We ran rSCAN on W3Ag in R-3m and found that its energy of formation is 0.52 eV per atom.
We ran LAK on tetragonal AlIn$_2$As$_3$ in I$\bar{4}$m2 and found that its energy of formation is -0.48 eV per atom.
We ran r²SCAN+rVV10 on CSiGe2 in R3m (remark: doubtful: it includes the strain energy of another functional's geometry) and found that its energy of formation is 0.53 eV per atom.
When Zn4GeSi3Sb8 in P-4 is calculated with LDA, the energy of formation is 0.05 eV per atom.
We ran PBEsol on orthorhombic TiNb$_3$O$_8$ in Cmmm (remark: doubtful: it includes the strain energy of another functional's geometry) and found that its energy of formation is -2.73 eV per atom.
When monoclinic Cd$_2$Eu$_2$As$_3$ in C2/m is calculated with PBE+U, the energy of formation is -0.76 eV per atom.
When a 2D sheet of CrCoS$_2$I$_2$ is calculated with optB88-vdW, the energy of formation is -0.62 eV per atom.
We ran r2SCAN on monoclinic PdIr$_3$GeSi$_3$ in Pm (remark: doubtful: it includes the strain energy of another functional's geometry) and found that its energy of formation is -0.63 eV per atom.
We ran PBEsol on monoclinic CrTiZr$_2$N$_4$ in P2/m (remark: doubtful: it includes the strain energy of another functional's geometry) and found that its energy of formation is -1.53 eV per atom.
We ran r2SCAN on orthorhombic VNbTi$_2$O$_8$ in Pmmm (remark: doubtful: it includes the strain energy of another functional's geometry) and found that its energy of formation is -3.00 eV per atom.
When monoclinic AlGa$_2$GdO$_6$ in Cm is calculated with MACE-MPA-0 (machine-learned potential), the energy of formation is -2.60 eV per atom.
We ran PBEsol on orthorhombic Au$_2$Rb$_2$I$_3$Cl$_3$ in Fmm2 (remark: doubtful: it includes the strain energy of another functional's geometry) and found that its energy of formation is -0.93 eV per atom.
When orthorhombic Al$_2$Ga$_3$P$_2$Sb$_3$ in Imm2 is calculated with r2SCAN (remark: doubtful: it includes the strain energy of another functional's geometry), the energy of formation is -0.32 eV per atom.
When orthorhombic AlScYN$_3$ in Imm2 is calculated with r2SCAN (remark: doubtful: it includes the strain energy of another functional's geometry), the energy of formation is -1.68 eV per atom.
Experiment gives YAlO3 (perovskite, Pnma) a formation enthalpy of -1813.4 kJ/mol (298 K). We ran LDA on rhombohedral yttrium orthoaluminate (YAlO$_3$) in R32 and found that its energy of formation is -3.54 eV per atom.
We ran LDA on CdCuW2O8 in P2 and found that its energy of formation is -2.01 eV per atom.
When monoclinic TaVBi$_3$O$_9$ in P2$_1$ is calculated with PBE+U, the energy of formation is -2.30 eV per atom.
When trigonal TiSiC$_2$ in P3m1 is calculated with revPBE (remark: doubtful: it includes the strain energy of another functional's geometry), the energy of formation is -0.16 eV per atom.
When Pb3ZrSn2O9 in Pmm2 is calculated with PBE, the energy of formation is -1.75 eV per atom.
When trigonal Bi$_5$SbSe$_3$Te$_3$ in P3m1 is calculated with rVV10, the energy of formation is -0.26 eV per atom.
We ran PBE+U on orthorhombic CrSrRbO$_3$ in Cmce and found that its energy of formation is -2.27 eV per atom.
When AlVTe4 in P-6m2 is calculated with vdW-DF-cx (remark: doubtful: it includes the strain energy of another functional's geometry), the energy of formation is -0.18 eV per atom.
When trigonal Al$_2$Ga$_4$N$_5$As in P3m1 is calculated with SevenNet-0 (machine-learned potential), the energy of formation is -0.64 eV per atom.
We ran LAK on tetragonal NbCrTe$_2$O$_{10}$ in P4 (remark: doubtful: it includes the strain energy of another functional's geometry) and found that its energy of formation is -1.62 eV per atom.